First-principles data

AgCuGa2Se4 in I-42m; PBEsol; GH 23.27 GPa; Young's modulus (Voigt–Reuss–Hill average) 62.40 GPa; stiffness matrix element C11 83.57 GPa; stiffness matrix element C12 54.86 GPa; stiffness matrix element C13 56.26 GPa; stiffness matrix element C33 87.01 GPa